HSE06 predicts that NiBaSe$_2$ in P4/nmm has a theoretical band gap of 0.36 eV. r2SCAN+rVV10 gives InICl$_2$ in C2/m a ⟨q$_{Bader}$⟩(In) of 1.56 e, a ⟨q$_{Bader}$⟩(I) of -0.35 e and a ⟨q$_{Bader}$⟩(Cl) of -0.61 e. r2SCAN predicts that ZnAu$_2$Ag in Cmmm has a 400–700 nm absorption cross section per volume of a sphere in water in the small-particle limit of 25 μm²/μm³ and a 700–1350 nm absorption cross section per volume of a sphere in water in the small-particle limit of 1.3 μm²/μm³. r2SCAN gives Co$_2$Sc$_6$Sb in Immm a largest magnetic moment from the spin density integrated over an atomic sphere of 0.55 μB. r2SCAN+U predicts that BaVS$_2$O$_8$ in R$\bar{3}$ has an E$_{form}$ of -2.20 eV/atom. r2SCAN+U predicts that Pu$_2$KF$_8$ in C2/m has a μ_0M_s of 0.63 T and a Fermi-level spin polarization of 100 %. r2SCAN shifted to the HSE06 gap predicts that SrLaAl3O7 in Cmm2 has an energy at which direct absorption first reaches 1 per micrometre of 6.34 eV, a theoretical absorption onset relative to the band gap of 0.24 eV, an energy at which direct absorption first reaches 10 per micrometre of 6.92 eV, an α$_{direct}$ at λ = 589 nm of 0.00 per μm and an ideal solar cell efficiency η (thickness L = 0.5 μm, direct absorption) of 0.0 %. r2SCAN predicts that GaZn$_2$PdMg in Cmcm has a 4p-projected electron count per Ga site in the occupied bands of 3.1 and an occupied Ga 4p band centre relative to E$_F$ of -3.25 eV. r2SCAN predicts that Rb$_2$CaSe$_2$O$_6$ in R$\bar{3}$m has an energy above hull (E$_{hull}$) of 0.0 meV per atom, an E$_{coh}$ of 4.15 eV/atom and a mass per unit volume of 3.98 g/cm3. r2SCAN predicts that RuZrSi in P$\bar{6}$2m has a compression modulus of 203 GPa. r2SCAN+rVV10 gives YCuTe2 in P2/m an electron band mass of 0.31 mₑ. r2SCAN gives Fr$_3$BrF$_2$ in Immm an electronic band gap at the r2SCAN level without SOC of 4.58 eV.